Computed values

tetragonal Ag3In2Sn in P4/mmm, Ag-site Li (next to 4 Ag and 8 In), dopant: Li, 16.7% | LAK | electronic DOS in a window of about ±0.4 eV centered on the Fermi energy 0.303 states/eV per atom
hexagonal ordered Ta0.2Nb0.8N in P-6m2, Nb-site Bi (site 1 of 2), dopant: Bi, 25% | PBEsol | electronic DOS in a window of about ±0.4 eV centered on the Fermi energy 0.314 states/eV per atom
hexagonal ordered Sr0.5Ca0.5Mg2 in P63mc, Mg-site Cd (site 2 of 2), dopant: Cd, 12.5% | PBEsol | electronic DOS in a window of about ±0.4 eV centered on the Fermi energy 0.714 states/eV per atom
orthorhombic ordered Hf0.5Ti0.5WO4 in Cmmm | PBEsol | electronic DOS in a window of about ±0.4 eV centered on the Fermi energy 0.407 states/eV per atom | polycrystalline shear modulus in the Voigt-Reuss-Hill approximation 107.0 GPa | Young's modulus (Voigt–Reuss–Hill average) 282.5 GPa | Poisson's ratio (Voigt–Reuss–Hill average) 0.321 | v_L (polycrystal) 6.760 km s⁻¹ | transverse sound velocity v_t of the polycrystalline aggregate 3.473 km s⁻¹
1T-PtTe2 | PBE | electronic DOS in a window of about ±0.4 eV centered on the Fermi energy 0.386 states/eV per atom
hexagonal MnSb in P63/mmc, Mn-site Ni, 1/16 substitution | r2SCAN | electronic DOS in a window of about ±0.4 eV centered on the Fermi energy 0.446 states/eV per atom | spin polarisation in the vicinity of the Fermi level -0.03 % | net spin magnetic moment per cell 48.27 Bohr magnetons | largest atomic spin magnetic moment 3.463 Bohr magnetons
rock salt ZrN, N-site C, 1/16 substitution | LDA | electronic DOS in a window of about ±0.4 eV centered on the Fermi energy 0.314 states/eV per atom
monoclinic YCBr in C2/m | vdW-DF-cx | electronic DOS in a window of about ±0.4 eV centered on the Fermi energy 0.261 states/eV per atom
monoclinic Fe3Pt2Pd3Ni4 in P2/m, Ni-site Cu (next to 4 Fe, 2 Ni, 3 Pd and 3 Pt), dopant: Cu, 12.5% | r2SCAN | electronic DOS in a window of about ±0.4 eV centered on the Fermi energy 0.627 states/eV per atom | spin polarisation in the vicinity of the Fermi level -52.72 % | net spin magnetic moment per cell 29.23 Bohr magnetons | largest atomic spin magnetic moment 3.405 Bohr magnetons
Li4Ag2PbBi in R3m, In substituting for Li (next to 4 Ag and 4 Li), 1 in 16 | PBEsol | electronic DOS in a window of about ±0.4 eV centered on the Fermi energy 0.191 states/eV per atom
hexagonal ScHfSi in P63/mmc | PBEsol | electronic DOS in a window of about ±0.4 eV centered on the Fermi energy 0.875 states/eV per atom
trigonal TaWSe4 in P-3m1, Se-site Cl (site 4 of 4), 1/24 substitution | LDA | electronic DOS in a window of about ±0.4 eV centered on the Fermi energy 0.340 states/eV per atom
triclinic Sn5Ge in P1 | PBEsol (remark: doubtful) | electronic DOS in a window of about ±0.4 eV centered on the Fermi energy 0.118 states/eV per atom
hexagonal TiNbAlC in P-6m2, neutral missing C atom, 32 atoms per supercell | PBEsol | electronic DOS in a window of about ±0.4 eV centered on the Fermi energy 0.471 states/eV per atom
NaLiSn4As4 in P-1 | PBE | electronic DOS in a window of about ±0.4 eV centered on the Fermi energy 0.299 states/eV per atom
In3PSb2 in P3m1 | PBEsol | electronic DOS in a window of about ±0.4 eV centered on the Fermi energy 0.073 states/eV per atom
PdS2 in Pbca, Cu substituting for Pd, 1 in 8 | LDA | electronic DOS in a window of about ±0.4 eV centered on the Fermi energy 0.353 states/eV per atom
trigonal TaW3S4Se4 in P3m1 | GFN1-xTB (tight binding) | electronic DOS in a window of about ±0.4 eV centered on the Fermi energy 0.269 states/eV per atom
trigonal MoVS2Se2 in P3m1 | PBE+D3(BJ) | electronic DOS in a window of about ±0.4 eV centered on the Fermi energy 0.296 states/eV per atom | spin polarisation in the vicinity of the Fermi level -19.87 % | largest atomic spin magnetic moment 0.741 Bohr magnetons
Si2CGe in R3m | rev-vdW-DF2 (remark: doubtful) | electronic DOS in a window of about ±0.4 eV centered on the Fermi energy 0.178 states/eV per atom
rhombohedral RuCoAl4 in R-3m, neutral missing Al atom (10-fold site), 24 atoms per supercell | PBE | electronic DOS in a window of about ±0.4 eV centered on the Fermi energy 0.508 states/eV per atom
rock-salt LaSe in Fm-3m | PBE | electronic DOS in a window of about ±0.4 eV centered on the Fermi energy 0.607 states/eV per atom
hcp Mg, neutral Mg vacancy, 36 atoms per supercell | r2SCAN | electronic DOS in a window of about ±0.4 eV centered on the Fermi energy 0.369 states/eV per atom
tetragonal Hf3WO8 in P-4m2 | PBEsol | electronic DOS in a window of about ±0.4 eV centered on the Fermi energy 0.309 states/eV per atom